Compound, Space group, Method, Result
B2Ga2NbTa3, P3m1, r²SCAN, avg. Bader vol. (Ta) 14.3 Å3; avg. Bader vol. (Nb) 14.1 Å3; avg. Bader vol. (Ga) 19.4 Å3; avg. Bader vol. (B) 11.8 Å3
Pd3Pt4W, I4/mmm, r²SCAN, DOS at EF with SOC 0.61 per eV per atom
CoF6Hf, C2/m, r2SCAN+U+rVV10, absolute value of eQV_zz/h at the hafnium nucleus 1760 MHz; Hf NQR frequency ν_NQR (highest line) 342 MHz
AgAuBa2Bi2, P-6m2, r2SCAN+rVV10, Bi 6s orbital occupancy per atom 1.8; centroid of the occupied Bi 6s PDOS (EF = 0) -11.10 eV; Bi 6p orbital occupancy per atom 4.5; centroid of the occupied Bi 6p PDOS (EF = 0) -2.37 eV